ZrNi₄P₂ (P4₂/mnm)
functional: PBE
volume: 12 Å³/atom